Calculated properties

DFT-r2SCAN gives CaVB₄ (P6/mmm) a DOS at the Fermi level of 0.39 per eV per atom.
DFT-r2SCAN predicts that La2RhZn3Ge4 (P-4m2) has a DOS at the Fermi level of 0.45 per eV per atom.
r2SCAN+U gives CeAl2AmO6 (Imm2) a DOS at the Fermi level of 0.27 per eV per atom.
DFT-r2SCAN gives SrNi2Al3 (Cmcm) a DOS at the Fermi level of 0.44 per eV per atom.
r2SCAN+U predicts that tetragonal Sr₈Fe₈O₂₃ has a DOS at the Fermi level of 0.070 per eV per atom.
DFT-r2SCAN gives Cu₃Au₂Si (Cm) a DOS at the Fermi level of 0.28 per eV per atom.
DFT-r2SCAN gives Sr₃Ir₂Ga₉ (Immm) a DOS at the Fermi level of 0.30 per eV per atom.
DFT-r2SCAN gives C14 CaMg₂ a DOS at the Fermi level of 0.57 per eV per atom.
DFT-r2SCAN gives La₆Ga₂Al (Immm) a DOS at the Fermi level of 0.87 per eV per atom.
DFT-r2SCAN gives EuMg₂H₆ (P4/mmm) a DOS at the Fermi level of 0.011 per eV per atom.
DFT-r2SCAN predicts that YSc₄Pt₅ (P4/mmm) has a DOS at the Fermi level of 0.45 per eV per atom.
DFT-r2SCAN predicts that EuCu2Ga3 (P6/mmm) has a DOS at the Fermi level of 0.39 per eV per atom.
DFT-r2SCAN predicts that Mg5AgAu3 (P63/mcm) has a DOS at the Fermi level of 0.26 per eV per atom.
DFT-r2SCAN predicts that Sr₂PdGa₄Ge₃ (P4̄m2) has a DOS at the Fermi level of 0.29 per eV per atom.
DFT-r2SCAN predicts that Mg12PdCu6 (Im-3) has a DOS at the Fermi level of 0.26 per eV per atom.
DFT-r2SCAN predicts that MnPd6Zn (P4/mmm) has a DOS at the Fermi level of 0.88 per eV per atom.